Simulation summary

| compound | symmetry | method | result |
|---|---|---|---|
| HfZrO | P3m1 | PBEsol | C13 124.4 GPa; C33 312.9 GPa; C44 104.6 GPa; polycrystalline Poisson's ratio ν (Hill average) 0.270; longitudinal wave speed cL in a polycrystal 5.545 km s⁻¹; shear sound speed (polycrystalline) 3.112 km s⁻¹ |
| Pb3SnTe3S | Cm | r2SCAN | formation energy from the elements -0.5 eV/atom |